gas-phase reaction Ru(C2H5)Cp(CO) + Si(CH3)(OSiH3)3 → Ru(Si(OSiH3)3)(C2H5)(CH3)Cp(CO), second reactant: a molecular model of a methyl; surface modeled: a low-k organosilicate / r2SCAN-D4//ωB97X-D3(BJ) (remark: not checked against measurements) / reaction enthalpy at 298 K 0.3 kJ/mol
the gas-phase reaction AlH2(EtCp) → AlH2 + EtCp / CCSD(T)//PBE0-D3(BJ) (remark: not checked against measurements) / reaction enthalpy at 298 K 333.0 kJ/mol
gas-phase reaction SiCl3(NEt2) → SiCl3(NHEt) + C2H4 / r2SCAN-D4//PBE0-D3(BJ) (remark: not checked against measurements) / reaction enthalpy at 298 K 77.8 kJ/mol
gas-phase reaction RuOF4 → RuF4 + O / ωB97M(2)//PBE0-D3(BJ) (remark: not checked against measurements) / reaction enthalpy at 298 K 386.0 kJ/mol
gas-phase reaction SiBrI3 → SiBrI2 + I / ωB97M-V//PBE0-D3(BJ) / reaction enthalpy at 298 K 268.2 kJ/mol
the gas-phase reaction AlCpCl2 → AlCpCl + Cl / rev-vdW-DF2//PBE0-D3(BJ) (remark: not checked against measurements) / reaction enthalpy at 298 K 450.9 kJ/mol
the gas-phase silylation WH2Cp2 + SiH4 → WH2(SiH3)Cp + CpH / r2SCAN-D4//ωB97X-D3(BJ) (remark: not checked against measurements; a ground state's spin is unsure; strong spin-orbit coupling is left out) / reaction enthalpy at 298 K 294.6 kJ/mol
the gas-phase reaction SiCl3N(C(CH3)(NCH(CH3)2))(CH(CH3)2) → CH3CH(CH3)NC(CH3)NC(CH3)CH3 + SiHCl3 / r2SCAN+rVV10//PBE0-D3(BJ) (remark: not checked against measurements) / reaction enthalpy at 298 K 165.2 kJ/mol
the gas-phase ligand exchange TiBr4 + Si2H6 → TiHBr3 + SiH3SiH2Br / ωB97M-V//ωB97X-D3(BJ) (remark: not checked against measurements) / reaction enthalpy at 298 K 76.5 kJ/mol / Gibbs energy of reaction at 100 °C and 1 bar 62.9 kJ/mol / Gibbs energy of reaction at 200 °C and 1 bar 59.0 kJ/mol / Gibbs energy of reaction at 300 °C and 1 bar 55.0 kJ/mol / Gibbs energy of reaction at 400 °C and 1 bar 51.0 kJ/mol
gas-phase oxidative addition of HCl to Co(CH₂CHCH₂)(CO)₂ to form CoH(CH₂CHCH₂)Cl(CO)₂ / PBE0-D3(BJ)//ωB97X-D3(BJ) (remark: the same calculation in ωB97M-V missed its lab check on transition metals' reaction enthalpies; a species has a lower, rearranged form; the path may end in a higher isomer of the product) / reaction enthalpy at 298 K -30.2 kJ/mol
gas-phase reaction In(NEtMe)3 + H2S → In(NEtMe)2(SH) + HNEtMe / r2SCAN-D4//PBE0-D3(BJ) (remark: not checked against measurements) / reaction enthalpy at 298 K -84.4 kJ/mol
gas-phase reaction Al(N(CH3)2)2(EtCp) → Al(cyclo[C(CHCH3)CHCHCHCH])(N(CH3)2) + HN(CH3)2 / RPBE//PBE0-D3(BJ) (remark: not checked against measurements) / reaction enthalpy at 298 K 148.0 kJ/mol
gas-phase reaction NH3 + Si(OCH3)(OSiH3)3 → CH3OH + Si(NH2)(OSiH3)3, second reactant: a molecular model of a methoxy group; surface modeled: silica / PBE0-D3(BJ)//ωB97X-D3(BJ) (remark: not checked against measurements) / reaction enthalpy at 298 K 44.8 kJ/mol
gas-phase reaction Al(iPr)Cl2 → AlHCl2 + propene / r2SCAN-D4//PBE0-D3(BJ) (remark: not checked against measurements) / reaction enthalpy at 298 K 113.0 kJ/mol
gas-phase reaction Hf(N(CH3)2)3Cp → Hf(N(CH3)2)2(CH3N)Cp + CH3 / r2SCAN-D4//PBE0-D3(BJ) (remark: not checked against measurements) / reaction enthalpy at 298 K 290.7 kJ/mol
gas-phase reaction ZrBr4 + H2S → ZrBr3(SH) + HBr / ωB97M(2)//PBE0-D3(BJ) (remark: not checked against measurements) / reaction enthalpy at 298 K 67.5 kJ/mol
the gas-phase reaction Al(C2H5)2(dmap) → Al(CH3NCH2CH(CH3)O)(C2H5)2 + CH3, dmap: 1-dimethylamino-2-propoxide / r2SCAN+rVV10//PBE0-D3(BJ) (remark: not checked against measurements) / reaction enthalpy at 298 K 277.9 kJ/mol
the gas-phase reaction Ru(cyclo[CHCHCHCHN])(EtCp) + Si(NH2)4 → Ru(EtCp)(NH2) + Si(NH2)3(cyclo[NCHCHCHCH]), second reactant: a molecular model of an amino group; surface modeled: silicon nitride / PW6B95-D3(BJ)//ωB97X-D3(BJ) (remark: not checked against measurements) / reaction enthalpy at 298 K 195.0 kJ/mol
the gas-phase reaction In(NEtMe)3 → InH(NEtMe)2 + MeN=CHMe / r2SCAN-D4//PBE0-D3(BJ) (remark: not checked against measurements) / reaction enthalpy at 298 K 67.3 kJ/mol
gas-phase reaction SiH3CH2CHCH2 → SiH3CHCHCH2 + H / CCSD(T)//PBE0-D3(BJ) (remark: not checked against measurements) / reaction enthalpy at 298 K 356.8 kJ/mol
gas-phase reaction RuI3 + H2 → RuHI2 + HI / ωB97M-V//PBE0-D3(BJ) (remark: not checked against measurements) / reaction enthalpy at 298 K 49.3 kJ/mol / Gibbs energy of reaction at 298 K and 1 bar 41 kJ/mol / Gibbs energy of reaction at 500 K and 1 bar 35 kJ/mol / Gibbs energy of reaction at 700 K and 1 bar 30 kJ/mol
gas-phase reaction Al(NEtMe)3 → AlH(NEtMe)2 + MeN=CHMe / r2SCAN-D4//PBE0-D3(BJ) (remark: not checked against measurements) / reaction enthalpy at 298 K 144.4 kJ/mol
gas-phase reaction SiF3(NHMe) → SiHF3 + HN=CH2 / r2SCAN-D4//PBE0-D3(BJ) (remark: not checked against measurements) / reaction enthalpy at 298 K 190.0 kJ/mol
gas-phase reaction MoOCl4 + SiH4 → Mo(O)HCl3 + SiH3Cl / CCSD(T)//PBE0-D3(BJ) (remark: not checked against measurements) / reaction enthalpy at 298 K -35.7 kJ/mol
gas-phase reaction between AlCl₃ and CH₃ yielding AlCl₂ and CH₃Cl by abstraction / CCSD(T)//ωB97X-D3(BJ) / reaction enthalpy at 298 K 138.4 kJ/mol
gas-phase reaction ZrCp(NMe2)3 + H2O → ZrCp(NMe2)2(OH) + HNMe2 / CCSD(T)//PBE0-D3(BJ) (remark: not checked against measurements) / reaction enthalpy at 298 K -53.9 kJ/mol
gas-phase reaction Nb(CH3)3Cl2 → Nb(CH3)3Cl + Cl / PBE0-D3(BJ) (remark: not checked against measurements) / reaction enthalpy at 298 K 370.7 kJ/mol / reaction entropy at 298 K and 1 bar 164 J/(mol K)
gas-phase reaction Ru(C2H5)Cp(CO) + cyclo[NHSiH2NHSiH2] → RuH(cyclo[NSiH2NHSiH2])(C2H5)Cp(CO), second reactant: a molecular model of a silazane ring of two Si; surface modeled: silicon nitride / r2SCAN-D4//ωB97X-D3(BJ) (remark: not checked against measurements; a structure keeps a stray imaginary mode; a species has a lower, rearranged form) / reaction enthalpy at 298 K 34.0 kJ/mol
gas-phase reaction CH3CN → CH2CN + H / RPBE//PBE0-D3(BJ) / reaction enthalpy at 298 K 370.0 kJ/mol
the gas-phase reaction InEt2(hmds) + NH3 → InEt(NH2)(hmds) + C2H6, hmds: bis(trimethylsilyl)amido / r2SCAN-D4//PBE0-D3(BJ) (remark: not checked against measurements) / reaction enthalpy at 298 K -40.4 kJ/mol
gas-phase reaction Ru(dmpd)2 + NH3 → Ru(dmpd)(NH2) + Hdmpd, dmpd: 2,4-dimethylpentadienyl / r2SCAN-D4//PBE0-D3(BJ) (remark: not checked against measurements) / reaction enthalpy at 298 K 161.1 kJ/mol
metathesis reaction SiH₃N(CH₃)₂ + AlI₃ → SiH₂IN(CH₃)₂ + AlHI₂ in the gas phase / CCSD(T)//ωB97X-D3(BJ) (remark: not checked against measurements) / reaction enthalpy at 298 K 41.0 kJ/mol